Calculated properties

Crystal; Space group; Theory; Heat of formation [eV per atom]
tetragonal Mg3ZnSe4; I-42m; GGA-PBEsol; -1.07
tetragonal Ca4BiTe2Cl; I4/mmm; PET-OMAD-S (machine-learned potential); -1.54